{"compound": "Bi2TeS2", "space_group": "R-3m", "system": "temperature: 600, bands: hse06, carriers: electrons, doping: 19", "method": "phonons at Γ and the response to a field (r²SCAN+rVV10)", "static permittivity, as AMSET was given it": 79.2, "polar phonon's effective energy [meV]": 23}
{"compound": "Tl2SiSe3", "space_group": "P-1", "experiment": "density = 6.49 g/cm³ (triclinic, X-ray density)", "method": "r²SCAN+rVV10", "density [g/cm³]": 6.53, "energy above competing phases [meV/atom]": -7, "cohesive energy [eV/atom]": 3.49}
{"compound": "SrNi2Al9", "space_group": "P6/mmm", "system": "(0001) surface plane, without spin polarization", "method": "r²SCAN", "surface energy [J/m2]": 1.15}
{"compound": "rhombohedral bismuth(III) selenide", "space_group": "R-3m", "experiment": "formation enthalpy = -33.45 kcal/mol (298 K, thermochemical measurement)", "method": "r²SCAN+rVV10", "formation energy [eV/atom]": -0.43}